Within r2SCAN+rVV10//rev-vdW-DF2, CH3CH(CH3)NCHCH3* → CH3CH(CH3)NCCH3* + H* on Al/Cu-terminated η2-CuAl(001) (axes b < c < a) (remark: the same calculation in rev-vdW-DF2 missed its lab check) is found to have an Ea from the adsorbed reactant of 0.41 eV and an ETS − E(gas-phase reactant) of -1.32 eV. Within rev-vdW-DF2, the dissociation of Ir(CH2CHCH2)(CO)3* into Ir(CH2CHCH2)(CO)2* and CO* on the Ir(111) surface precovered with CO at 5.6 nm⁻² (1.61 nm² cell) (remark: this method missed its lab check on clean surfaces' barriers; a bond is so stretched that an adsorbate may be little more than its pieces; a ligand is bound by another atom than usual; an adsorbed state may be short-lived; the barrier may be far too high, as the path may not begin at the reactant's lowest pose) is found to have an Ea from the adsorbed reactant of 0.89 eV.